First-principles data

crystal; symmetry; method; remark; result
NiRuAl3; Cmcm; OFR2; doubtful: it includes the strain energy of another functional's geometry; energy difference ΔE with respect to the Cmmm ordered configuration 19.43 meV atom⁻¹
SrScNi2Ga2; P-3m1; DFT-PBEsol; -; theoretical band-gap energy 0.00 eV